Relaxed structures from a DFT study of atomic I adsorbed on Si-terminated NiSi2(111) precovered with 15.6 Ni per nm²

They can include metastable forms and reference structures, such as a clean host or a free molecule. Learned potentials proposed many of the starting structures, and made any amorphous part.

A slab (INi54Si72), relaxed in rev-vdW-DF2 with the first 54 atoms held:
127
Lattice="11.5344 0 0 -5.7672 9.9891 0 0 0 27.5" pbc="T T F"
Si 0 2.22 6
Si 3.845 2.22 6
Si 7.69 2.22 6
Si -1.922 5.55 6
Si 1.922 5.55 6
Si 5.767 5.55 6
Si -3.845 8.879 6
Si 0 8.879 6
Si 3.845 8.879 6
Ni 1.922 1.11 6.785
Ni 5.767 1.11 6.785
Ni 9.612 1.11 6.785
Ni 0 4.44 6.785
Ni 3.845 4.44 6.785
Ni 7.69 4.44 6.785
Ni -1.922 7.769 6.785
Ni 1.922 7.769 6.785
Ni 5.767 7.769 6.785
Si 0 0 7.57
Si 3.845 0 7.57
Si 7.69 0 7.57
Si -1.922 3.33 7.57
Si 1.922 3.33 7.57
Si 5.767 3.33 7.57
Si -3.845 6.659 7.57
Si 0 6.659 7.57
Si 3.845 6.659 7.57
Si 1.922 1.11 9.139
Si 5.767 1.11 9.139
Si 9.612 1.11 9.139
Si 0 4.44 9.139
Si 3.845 4.44 9.139
Si 7.69 4.44 9.139
Si -1.922 7.769 9.139
Si 1.922 7.769 9.139
Si 5.767 7.769 9.139
Ni 0 0 9.924
Ni 3.845 0 9.924
Ni 7.69 0 9.924
Ni -1.922 3.33 9.924
Ni 1.922 3.33 9.924
Ni 5.767 3.33 9.924
Ni -3.845 6.659 9.924
Ni 0 6.659 9.924
Ni 3.845 6.659 9.924
Si 0 2.22 10.709
Si 3.845 2.22 10.709
Si 7.69 2.22 10.709
Si -1.922 5.55 10.709
Si 1.922 5.55 10.709
Si 5.767 5.55 10.709
Si -3.845 8.879 10.709
Si 0 8.879 10.709
Si 3.845 8.879 10.709
Si -1.911 3.327 12.284
Si 1.933 3.326 12.284
Si 5.778 3.323 12.285
Si -3.831 6.652 12.284
Si 0.011 6.653 12.298
Si 3.853 6.652 12.284
Si -5.756 9.983 12.293
Si -1.909 9.981 12.284
Si 1.931 9.98 12.284
Ni 0.011 2.228 13.04
Ni 3.852 2.212 13.033
Ni 7.704 2.212 13.034
Ni 1.941 5.539 13.049
Ni 5.777 5.547 13.033
Ni -3.821 8.865 13.041
Ni 3.843 8.865 13.04
Ni -1.919 5.539 13.051
Ni 0.01 8.882 13.051
Si 1.916 1.095 13.91
Si 5.777 1.112 13.942
Si 9.639 1.094 13.913
Si 3.861 4.43 13.94
Si 7.693 4.431 13.942
Si 0.01 4.454 13.943
Si -1.894 7.753 13.945
Si 1.915 7.753 13.944
Si 5.777 7.782 13.91
Si 3.799 2.184 15.358
Si 7.755 2.183 15.36
Si 0.009 2.27 15.399
Si -1.939 5.528 15.421
Si 1.959 5.529 15.42
Si 5.775 5.607 15.358
Si -3.785 8.845 15.397
Si 3.806 8.846 15.399
Si 0.01 8.904 15.421
Ni 1.871 1.064 16.15
Ni 9.691 1.063 16.153
Ni 5.782 1.151 16.194
Ni 3.901 4.406 16.191
Ni 7.66 4.408 16.194
Ni 0.014 4.489 16.192
Ni -1.858 7.732 16.193
Ni 1.886 7.733 16.192
Ni 5.782 7.837 16.15
Si 5.778 3.323 17.484
Ni 3.789 2.174 17.554
Ni 7.768 2.176 17.558
Ni 0.01 2.262 17.624
Ni 5.777 5.62 17.555
Ni 3.814 8.848 17.624
Ni -3.795 8.851 17.622
Ni -1.981 5.501 17.663
Ni 2.002 5.504 17.661
Ni 0.012 8.954 17.663
Si -5.756 9.982 18.015
Si 0.012 6.652 18.053
Si 3.876 0.008 18.301
Si 7.682 0.008 18.308
Si 1.958 3.334 18.306
Si 9.601 3.333 18.312
Si 3.859 6.626 18.31
Si 7.699 6.629 18.296
Ni 1.914 1.094 18.707
Ni 9.641 1.093 18.711
Ni 0.011 4.46 18.744
Ni -1.891 7.75 18.742
Ni 1.91 7.75 18.744
Ni 5.777 7.784 18.707
Ni 5.777 1.302 18.799
Ni 4.028 4.333 18.799
Ni 7.528 4.336 18.799
I 5.788 3.319 20.575

A slab (INi54Si72), relaxed in rev-vdW-DF2 with the first 54 atoms held:
127
Lattice="11.5344 0 0 -5.7672 9.9891 0 0 0 27.5" pbc="T T F"
Si 0 2.22 6
Si 3.845 2.22 6
Si 7.69 2.22 6
Si -1.922 5.55 6
Si 1.922 5.55 6
Si 5.767 5.55 6
Si -3.845 8.879 6
Si 0 8.879 6
Si 3.845 8.879 6
Ni 1.922 1.11 6.785
Ni 5.767 1.11 6.785
Ni 9.612 1.11 6.785
Ni 0 4.44 6.785
Ni 3.845 4.44 6.785
Ni 7.69 4.44 6.785
Ni -1.922 7.769 6.785
Ni 1.922 7.769 6.785
Ni 5.767 7.769 6.785
Si 0 0 7.57
Si 3.845 0 7.57
Si 7.69 0 7.57
Si -1.922 3.33 7.57
Si 1.922 3.33 7.57
Si 5.767 3.33 7.57
Si -3.845 6.659 7.57
Si 0 6.659 7.57
Si 3.845 6.659 7.57
Si 1.922 1.11 9.139
Si 5.767 1.11 9.139
Si 9.612 1.11 9.139
Si 0 4.44 9.139
Si 3.845 4.44 9.139
Si 7.69 4.44 9.139
Si -1.922 7.769 9.139
Si 1.922 7.769 9.139
Si 5.767 7.769 9.139
Ni 0 0 9.924
Ni 3.845 0 9.924
Ni 7.69 0 9.924
Ni -1.922 3.33 9.924
Ni 1.922 3.33 9.924
Ni 5.767 3.33 9.924
Ni -3.845 6.659 9.924
Ni 0 6.659 9.924
Ni 3.845 6.659 9.924
Si 0 2.22 10.709
Si 3.845 2.22 10.709
Si 7.69 2.22 10.709
Si -1.922 5.55 10.709
Si 1.922 5.55 10.709
Si 5.767 5.55 10.709
Si -3.845 8.879 10.709
Si 0 8.879 10.709
Si 3.845 8.879 10.709
Si -1.908 3.321 12.288
Si 1.93 3.321 12.288
Si 5.777 3.319 12.281
Si -3.831 6.655 12.281
Si 0.01 6.653 12.292
Si 3.85 6.656 12.281
Si -5.756 9.986 12.288
Si -1.912 9.983 12.292
Si 1.932 9.983 12.292
Ni 0.01 2.213 13.046
Ni 3.854 2.214 13.043
Ni 7.701 2.216 13.042
Ni -1.914 5.541 13.042
Ni 1.932 5.541 13.042
Ni 5.776 5.543 13.019
Ni -3.836 8.873 13.043
Ni 0.01 8.873 13.049
Ni 3.856 8.874 13.042
Si 1.927 1.107 13.934
Si 5.777 1.109 13.934
Si 9.626 1.107 13.933
Si 0.009 4.428 13.934
Si 3.847 4.429 13.933
Si 7.705 4.43 13.936
Si -1.917 7.76 13.934
Si 1.936 7.761 13.932
Si 5.777 7.772 13.933
Si 5.776 5.543 15.313
Si 0.01 2.213 15.425
Si 3.839 2.209 15.396
Si 7.716 2.211 15.396
Si -1.902 5.529 15.396
Si 1.921 5.53 15.394
Si -3.839 8.889 15.396
Si 0.009 8.873 15.406
Si 3.861 8.889 15.394
Ni 1.93 1.105 16.18
Ni 5.783 1.121 16.174
Ni 9.631 1.103 16.179
Ni 0.015 4.425 16.179
Ni 3.855 4.428 16.188
Ni 7.707 4.429 16.191
Ni -1.925 7.749 16.174
Ni 1.955 7.75 16.172
Ni 5.782 7.764 16.187
Ni 5.777 5.543 17.466
Ni 3.82 2.224 17.623
Ni 7.735 2.227 17.623
Ni -1.907 5.506 17.623
Ni 1.925 5.509 17.621
Ni -3.862 8.898 17.623
Ni 0.008 8.873 17.623
Ni 3.881 8.896 17.621
Ni 0.006 2.215 17.663
Si 5.778 3.289 17.918
Si -3.805 6.669 17.917
Si 3.826 6.67 17.911
Si 0.01 6.65 18.191
Si -1.915 9.984 18.204
Si 1.935 9.985 18.189
Si 1.956 3.338 18.281
Si 9.595 3.338 18.299
Si 5.776 9.954 18.282
Ni 5.776 1.125 18.715
Ni -1.932 7.753 18.715
Ni 1.949 7.753 18.715
Ni 1.931 1.104 18.764
Ni 9.618 1.102 18.764
Ni 0.009 4.437 18.764
Ni 3.967 4.499 18.806
Ni 7.585 4.5 18.807
Ni 5.777 7.633 18.806
I 5.768 5.55 20.542
